Calculated properties

| crystal | space group | system | method | result |
|---|---|---|---|---|
| Bi4GeSe8Sn | - | 2D sheet, +2.4% biaxial strain in its plane | DFT-PBEsol | calculated band gap Eg 0.0 eV |
| NNi3Zn | Pm-3m | on the lattice of Mn3ZnN | DFT-PBE | mean nearest-neighbour (NN) spacing 2.048 Å; ⟨d⟩ from the Ni site to its 2 NNs 1.892 Å |